Computed values

SevenNet-l3i5+D3(BJ) (machine-learned potential) predicts that trigonal BrPZn₂ (P3m1) has a lowest optical-branch frequency at the BZ center (negative for an imaginary mode) of 57.00 cm^-1.
PET-OMat-S (machine-learned potential) gives PbCdTe2 (R-3m) a lowest optical-branch frequency at the BZ center (negative for an imaginary mode) of 30.56 cm^-1.
GGA-PBEsol gives tetragonal AsCo₂KSb (I4mm) a lowest optical-branch frequency at the BZ center (negative for an imaginary mode) of 107.9 cm^-1.
PET-MAD-S 1.6 (machine-learned potential) gives GaAlS3 (Cm) a lowest optical-branch frequency at the BZ center (negative for an imaginary mode) of 73.70 cm^-1.
PBEsol+D3 gives tetragonal ILiO₄ (I4₁/a) (remark: doubtful: it relaxed to a cell whose proportions differ from the given one's by over 8%) a lowest optical-branch frequency at the BZ center (negative for an imaginary mode) of 53.41 cm^-1.
PET-OMAD-S (machine-learned potential) gives orthorhombic O₄RuW (Cmmm) a lowest optical-branch frequency at the BZ center (negative for an imaginary mode) of 58.25 cm^-1.
GGA-PBE predicts that Ta2Ga3 (P4/m) has a lowest optical-branch frequency at the BZ center (negative for an imaginary mode) of 87.02 cm^-1.
GGA-PBEsol gives Mo2Co2NiSi4 (P3m1) a lowest optical-branch frequency at the BZ center (negative for an imaginary mode) of 80.67 cm^-1.
EAM (force field) gives orthorhombic Al₅Cu (Cmmm) a lowest optical-branch frequency at the BZ center (negative for an imaginary mode) of 216.8 cm^-1.
GGA-PBE predicts that NbVN2 (P3m1) has a lowest optical-branch frequency at the BZ center (negative for an imaginary mode) of 120.4 cm^-1.
PET-OMat-S+D3(BJ) (machine-learned potential) predicts that ZrSn3Se8 (P-3m1) has a lowest optical-branch frequency at the BZ center (negative for an imaginary mode) of 42.02 cm^-1.
SevenNet-0 (machine-learned potential) gives monoclinic Al₄GeO₈ (C2/m) a lowest optical-branch frequency at the BZ center (negative for an imaginary mode) of 153.6 cm^-1.
DFT-LDA predicts that In2NCl (Pmn21) has a lowest optical-branch frequency at the BZ center (negative for an imaginary mode) of 34.73 cm^-1.
PET-OMat-S (machine-learned potential) gives tetragonal Al₂Co (I4/mmm) a lowest optical-branch frequency at the BZ center (negative for an imaginary mode) of 218.6 cm^-1.
MACE-MPA-0 (machine-learned potential) predicts that rhombohedral CeS₂Ti (R3̄m) has a lowest optical-branch frequency at the BZ center (negative for an imaginary mode) of 119.6 cm^-1.
DFT-LDA predicts that monoclinic Se₄SnTi (C2/m) has a lowest optical-branch frequency at the BZ center (negative for an imaginary mode) of 46.25 cm^-1.